[r2SCAN+U] LaMoO3 (Pnma), temperature: 300: 4-phonon to total scattering rate ratio τ_4ph⁻¹/τ_tot⁻¹ for heat-carrying modes (phonon BTE, r2SCAN+U, 300 K) = 7.0 %, mean free path at which the normalized cumulative κph reaches 0.5 at 300 K in r²SCAN+U BTE calculations = 48.2 nm
[r2SCAN+U] Cu3PdO3 (C2/c, monoclinic), temperature: 300: 4-phonon to total scattering rate ratio τ_4ph⁻¹/τ_tot⁻¹ for heat-carrying modes (phonon BTE, r2SCAN+U, 300 K) = 15.5 %, mean free path at which the normalized cumulative κph reaches 0.5 at 300 K in r²SCAN+U BTE calculations = 50.3 nm, relative increase in r²SCAN+U κph at T = 300 K with isotope scattering switched off = 3.5 %
[r2SCAN+U] Ni11O12 (P3_112, trigonal), temperature: 300: 4-phonon to total scattering rate ratio τ_4ph⁻¹/τ_tot⁻¹ for heat-carrying modes (phonon BTE, r2SCAN+U, 300 K) = 3.2 %, mean free path at which the normalized cumulative κph reaches 0.5 at 300 K in r²SCAN+U BTE calculations = 41.9 nm
[r2SCAN+U] Mg4VO5 (R-3m), temperature: 300: 4-phonon to total scattering rate ratio τ_4ph⁻¹/τ_tot⁻¹ for heat-carrying modes (phonon BTE, r2SCAN+U, 300 K) = 15.3 %, mean free path at which the normalized cumulative κph reaches 0.5 at 300 K in r²SCAN+U BTE calculations = 22.5 nm, relative increase in r²SCAN+U κph at T = 300 K with isotope scattering switched off = 9.9 %
[r2SCAN+U] Cu2NiSnO4 (P2/m, monoclinic), temperature: 300: 4-phonon to total scattering rate ratio τ_4ph⁻¹/τ_tot⁻¹ for heat-carrying modes (phonon BTE, r2SCAN+U, 300 K) = 17.7 %, mean free path at which the normalized cumulative κph reaches 0.5 at 300 K in r²SCAN+U BTE calculations = 148.7 nm
[r2SCAN+U] Cu3GeO4 (C2/m, monoclinic), temperature: 300: 4-phonon to total scattering rate ratio τ_4ph⁻¹/τ_tot⁻¹ for heat-carrying modes (phonon BTE, r2SCAN+U, 300 K) = 11.9 %, mean free path at which the normalized cumulative κph reaches 0.5 at 300 K in r²SCAN+U BTE calculations = 100.2 nm, relative increase in r²SCAN+U κph at T = 300 K with isotope scattering switched off = 2.5 %
[r2SCAN+U] paramontroseite vanadium(IV) oxide (Pnma, orthorhombic), temperature: 300: 4-phonon to total scattering rate ratio τ_4ph⁻¹/τ_tot⁻¹ for heat-carrying modes (phonon BTE, r2SCAN+U, 300 K) = 5.3 %, mean free path at which the normalized cumulative κph reaches 0.5 at 300 K in r²SCAN+U BTE calculations = 35.3 nm
[r2SCAN+U] Mn2HfO6 (P-31m, trigonal), temperature: 300: 4-phonon to total scattering rate ratio τ_4ph⁻¹/τ_tot⁻¹ for heat-carrying modes (phonon BTE, r2SCAN+U, 300 K) = 4.0 %, mean free path at which the normalized cumulative κph reaches 0.5 at 300 K in r²SCAN+U BTE calculations = 107.9 nm
[r2SCAN+U] Mn4B6O13 (I-43m, cubic), temperature: 300: 4-phonon to total scattering rate ratio τ_4ph⁻¹/τ_tot⁻¹ for heat-carrying modes (phonon BTE, r2SCAN+U, 300 K) = 5.0 %, mean free path at which the normalized cumulative κph reaches 0.5 at 300 K in r²SCAN+U BTE calculations = 136.0 nm
[r2SCAN+U] RbCrTiV2O8 (Cm, monoclinic), temperature: 300: 4-phonon to total scattering rate ratio τ_4ph⁻¹/τ_tot⁻¹ for heat-carrying modes (phonon BTE, r2SCAN+U, 300 K) = 8.3 %, mean free path at which the normalized cumulative κph reaches 0.5 at 300 K in r²SCAN+U BTE calculations = 41.8 nm
[r2SCAN+U] MnAlBO4 (Pnma, orthorhombic), temperature: 300: 4-phonon to total scattering rate ratio τ_4ph⁻¹/τ_tot⁻¹ for heat-carrying modes (phonon BTE, r2SCAN+U, 300 K) = 4.8 %, mean free path at which the normalized cumulative κph reaches 0.5 at 300 K in r²SCAN+U BTE calculations = 29.6 nm
[r2SCAN+U] layered lithium chromite (R-3m, rhombohedral), temperature: 300, grain: 20: 4-phonon to total scattering rate ratio τ_4ph⁻¹/τ_tot⁻¹ for heat-carrying modes (phonon BTE, r2SCAN+U, 300 K) = 21.2 %, mean free path at which the normalized cumulative κph reaches 0.5 at 300 K in r²SCAN+U BTE calculations = 17.2 nm
[r2SCAN+U] Ni2TiO4 (nickel orthotitanate) (Fd-3m, cubic), temperature: 300: 4-phonon to total scattering rate ratio τ_4ph⁻¹/τ_tot⁻¹ for heat-carrying modes (phonon BTE, r2SCAN+U, 300 K) = 4.1 %, mean free path at which the normalized cumulative κph reaches 0.5 at 300 K in r²SCAN+U BTE calculations = 144.8 nm
[r2SCAN+U] ZnFeOF3 (P2_1/m, monoclinic), temperature: 300: 4-phonon to total scattering rate ratio τ_4ph⁻¹/τ_tot⁻¹ for heat-carrying modes (phonon BTE, r2SCAN+U, 300 K) = 12.1 %, mean free path at which the normalized cumulative κph reaches 0.5 at 300 K in r²SCAN+U BTE calculations = 7.6 nm
[r2SCAN+U] mullite-type BiMn2O5, temperature: 300: 4-phonon to total scattering rate ratio τ_4ph⁻¹/τ_tot⁻¹ for heat-carrying modes (phonon BTE, r2SCAN+U, 300 K) = 6.5 %, mean free path at which the normalized cumulative κph reaches 0.5 at 300 K in r²SCAN+U BTE calculations = 49.7 nm
[r2SCAN+U] K3Ni2O4 (Cmcm), temperature: 300: 4-phonon to total scattering rate ratio τ_4ph⁻¹/τ_tot⁻¹ for heat-carrying modes (phonon BTE, r2SCAN+U, 300 K) = 9.1 %, mean free path at which the normalized cumulative κph reaches 0.5 at 300 K in r²SCAN+U BTE calculations = 5.5 nm
[r2SCAN+U] Na5NiO4 (Pbca, orthorhombic), temperature: 300: 4-phonon to total scattering rate ratio τ_4ph⁻¹/τ_tot⁻¹ for heat-carrying modes (phonon BTE, r2SCAN+U, 300 K) = 5.0 %, mean free path at which the normalized cumulative κph reaches 0.5 at 300 K in r²SCAN+U BTE calculations = 27.8 nm
[r2SCAN+U] Ca2AgNi2V3O12 (P21/c), temperature: 300: 4-phonon to total scattering rate ratio τ_4ph⁻¹/τ_tot⁻¹ for heat-carrying modes (phonon BTE, r2SCAN+U, 300 K) = 18.0 %, mean free path at which the normalized cumulative κph reaches 0.5 at 300 K in r²SCAN+U BTE calculations = 3.0 nm
[r2SCAN+U] PbBiMnO4 (P2_1/c, monoclinic), temperature: 300: 4-phonon to total scattering rate ratio τ_4ph⁻¹/τ_tot⁻¹ for heat-carrying modes (phonon BTE, r2SCAN+U, 300 K) = 18.8 %, mean free path at which the normalized cumulative κph reaches 0.5 at 300 K in r²SCAN+U BTE calculations = 4.0 nm
[r2SCAN+U] NiPd(BO3)2 (R-3, rhombohedral), temperature: 300: 4-phonon to total scattering rate ratio τ_4ph⁻¹/τ_tot⁻¹ for heat-carrying modes (phonon BTE, r2SCAN+U, 300 K) = 3.2 %, mean free path at which the normalized cumulative κph reaches 0.5 at 300 K in r²SCAN+U BTE calculations = 82.6 nm, relative increase in r²SCAN+U κph at T = 300 K with isotope scattering switched off = 3.3 %
[r2SCAN+U] calcite-type FeBO3 (R-3c), temperature: 300, grain: 20: 4-phonon to total scattering rate ratio τ_4ph⁻¹/τ_tot⁻¹ for heat-carrying modes (phonon BTE, r2SCAN+U, 300 K) = 3.7 %, mean free path at which the normalized cumulative κph reaches 0.5 at 300 K in r²SCAN+U BTE calculations = 36.5 nm
[r2SCAN+U] CuBe2CrO4 (P-3m1, trigonal), temperature: 300: 4-phonon to total scattering rate ratio τ_4ph⁻¹/τ_tot⁻¹ for heat-carrying modes (phonon BTE, r2SCAN+U, 300 K) = 5.7 %, mean free path at which the normalized cumulative κph reaches 0.5 at 300 K in r²SCAN+U BTE calculations = 61.2 nm
[r2SCAN+U] KTlTi2V2O10 (Pna2_1, orthorhombic), temperature: 300: 4-phonon to total scattering rate ratio τ_4ph⁻¹/τ_tot⁻¹ for heat-carrying modes (phonon BTE, r2SCAN+U, 300 K) = 13.7 %, mean free path at which the normalized cumulative κph reaches 0.5 at 300 K in r²SCAN+U BTE calculations = 2.6 nm
[r2SCAN+U] AgCu4Ta3O12 (P-1, triclinic), temperature: 300: 4-phonon to total scattering rate ratio τ_4ph⁻¹/τ_tot⁻¹ for heat-carrying modes (phonon BTE, r2SCAN+U, 300 K) = 12.4 %, mean free path at which the normalized cumulative κph reaches 0.5 at 300 K in r²SCAN+U BTE calculations = 10.0 nm